Formula  Symmetry  System  Theory  Remark  Result
Al₃ZnZr₂  R3̄m  -  DFT-r2SCAN  -  minimum optical phonon frequency ω_min at the Γ point (imaginary modes negative) 130.4 cm⁻¹
Al₂Ga₃N₄P  Imm2  -  r2SCAN+SOC  -  volume per atom 13 Å3/atom
Mg₂S₇Zn₅  R3m  -  DFT-r2SCAN  -  formation energy per atom -1.2 eV/atom
Ga5PAs3Sb  Imm2  -  optB86b-vdW  doubtful: it includes the strain energy of another functional's geometry  formation energy per atom -0.3 eV/atom
Ba4BiAsO8  Cmmm  -1.5% uniaxial strain along [100]  DFT-HSE06  -  unit-cell parameter a 5.755 Å; b-axis length 13.53 Å; length of lattice vector c 5.946 Å; density 6.895 g/cm³; mean distance to the closest neighbouring atom 2.185 Å; smallest first-neighbour distance of bismuth 2.294 Å
PtZn₃  P6̄m2  -  DFT-PBEsol  -  minimum optical phonon frequency ω_min at the Γ point (imaginary modes negative) 66.86 cm⁻¹; ρ_ph(300 K) in the ab plane 10.29 μΩ cm; c-axis electron-phonon resistivity at 300 K 7.570 μΩ cm; λ_ep 0.375; mean free path of electrons at 300 K 11.05 nm
chalcopyrite CdSnAs2  I-42d  -0.8% biaxial strain in the (110) plane  DFT (LDA)  -  minimum optical phonon frequency ω_min at the Γ point (imaginary modes negative) 42.19 cm⁻¹
HgMg₂O₅Zn₂  R3m  at 12 GPa  DFT-r2SCAN  -  ΔV/V_0 -7.771 %
La3CuN3  P4/mmm  -  DFT-PBEsol  -  formation energy per atom -1.2 eV/atom
BaCu₂SeSiTe₃  Cm  -  DFT-HSE06  -  formation energy per atom -0.7 eV/atom
Ge₂Mo₂TaZr  P4mm  -  DFT-PBEsol  -  density of states N(E) averaged over approximately E_F ± 0.2 eV 0.678 states/eV per atom
BBrCd₂ClKO₃  R3  -  DFT-PBEsol  without LO-TO splitting  highest optical phonon frequency at Γ 1234 cm⁻¹